{"formula": "HfSnGe₂O₇", "sg": "C2, #5", "xc": "r2SCAN", "germanium 4s occupation number per atom": 0.5, "VBM-referenced center of mass of the occupied Ge 4s partial DOS [eV]": -8.69, "germanium 4p occupation number per atom": 1.0, "VBM-referenced center of mass of the occupied Ge 4p partial DOS [eV]": -5.56, "oxygen 2p occupation number per atom": 5.0, "VBM-referenced center of mass of the occupied O 2p partial DOS [eV]": -3.82}
{"formula": "PmAsO₄", "sg": "I4₁/amd, #141", "xc": "r2SCAN", "promethium 5d occupation number per atom": 1.1, "VBM-referenced center of mass of the occupied Pm 5d partial DOS [eV]": -2.59, "arsenic 4s occupation number per atom": 0.6, "VBM-referenced center of mass of the occupied As 4s partial DOS [eV]": -7.74, "arsenic 4p occupation number per atom": 1.2, "VBM-referenced center of mass of the occupied As 4p partial DOS [eV]": -4.24}
{"formula": "C15H15FN2OS", "sg": "Cc", "xc": "r2SCAN+rVV10", "carbon 2p occupation number per atom": 2.7, "VBM-referenced center of mass of the occupied C 2p partial DOS [eV]": -5.78, "hydrogen 1s occupation number per atom": 0.6, "VBM-referenced center of mass of the occupied H 1s partial DOS [eV]": -6.60, "oxygen 2p occupation number per atom": 4.7, "VBM-referenced center of mass of the occupied O 2p partial DOS [eV]": -4.22}
{"formula": "C₁₇H₁₂N₂", "sg": "P1̄, #2", "xc": "r2SCAN+rVV10", "carbon 2p occupation number per atom": 2.8, "VBM-referenced center of mass of the occupied C 2p partial DOS [eV]": -4.59, "hydrogen 1s occupation number per atom": 0.7, "VBM-referenced center of mass of the occupied H 1s partial DOS [eV]": -5.16, "nitrogen 2p occupation number per atom": 3.5, "VBM-referenced center of mass of the occupied N 2p partial DOS [eV]": -3.46}